First-principles data

Within PBEsol, MgNbRh₂ (space group P4/mmm) is found to have an elastic Debye temperature of 325.0 K.
HfV₂Al₄ (space group I4/mmm) was studied in LDA, where its calculated band gap equals 0.00 eV.